DFT results

When the O/Re(0001) system at an applied strain of +2% is calculated with r2SCAN (our DFT code, cutoff ev: 700), the O adsorption energy at 1/4 ML is -4.01 eV and the O adsorption energy from 1/4 to 1/2 ML is -3.98 eV. We ran r2SCAN (VASP, four layers) on the O/Pd(111) system at an applied strain of +4% and found that its O adsorption energy at 1/4 ML is -1.73 eV, its O adsorption energy from 1/4 to 1/2 ML is -1.08 eV and its upright O vibration at 1/4 ML is 415 cm⁻¹. We ran r2SCAN (our DFT code, free layers: 2, k points: 12, layers: 4) on O/Co/Ni/Co(0001) at -2% strain and found that its O adsorption energy at 1/4 ML is -2.79 eV and its O adsorption energy from 1/4 to 1/2 ML is -1.66 eV. When oxygen on a monolayer of Re on Pt(111) at +3% strain is calculated with BEEF-vdW (Quantum ESPRESSO, free layers: 2, k points: 12, layers: 4), the O adsorption energy at 1/4 ML is -3.80 eV and the O adsorption energy from 1/4 to 1/2 ML is -3.56 eV. When oxygen on a monolayer of Ru on Rh on Ru(0001) at -1% strain is calculated with r2SCAN (VASP, free layers: 2, k points: 16, layers: 6), the O adsorption energy at 1/4 ML is -3.03 eV and the upright O vibration at 1/4 ML is 498 cm⁻¹. We ran the mean of r2SCAN and BEEF-vdW on oxygen on a monolayer of Cu on Pd on Cu(111) at +7.5% strain and found that its O adsorption energy at 1/4 ML is -2.14 eV, its O adsorption energy from 1/4 to 1/2 ML is -0.97 eV and its energy of swapping the top two layers under oxygen is 0.44 eV/atom. We ran HSE06 (VASP, free layers: 2, layers: 4) on the O/Nb(110) system at an applied strain of +2% and found that its O adsorption energy at 1/4 ML is -5.09 eV and its change in work function at 1/4 ML is -0.26 eV. When the Tc/Pt/Pd(111) surface (one Tc layer) with adsorbed oxygen is calculated with r2SCAN (VASP, four layers), the O adsorption energy at 1/4 ML is -3.97 eV. When an O-covered Ir monolayer on Ir/Rh(111) under a strain of -3.7% is calculated with r2SCAN (VASP, free layers: 2, k points: 20, layers: 4), the O adsorption energy at 1/4 ML is -1.52 eV. When the Rh/Os/Pt(111) surface (one Rh layer) with adsorbed oxygen is calculated with r2SCAN (VASP, four layers), the O adsorption energy at 1/4 ML is -2.02 eV and the O adsorption energy from 1/4 to 1/2 ML is -1.55 eV. When O/Fe(110) is calculated with the mean of r2SCAN and BEEF-vdW, the O adsorption energy at 1/4 ML is -3.41 eV, the O adsorption energy from 1/4 to 1/2 ML is -2.25 eV, the O adsorption energy from 1/2 to 1 ML is -1.33 eV, the change in work function at 1/4 ML is 0.50 eV, the upright O vibration at 1/4 ML is 477 cm⁻¹ and the energy of swapping the top two layers under oxygen is 0.00 eV/atom. When oxygen chemisorbed on a one-atom-thick zinc overlayer on osmium on the (0001) face of rhenium at +3 percent strain is calculated with BEEF-vdW (VASP, free layers: 2, layers: 4, spin orbit: False), the O adsorption energy at 1/4 ML is -2.14 eV and the upright O vibration at 1/4 ML is 348 cm⁻¹.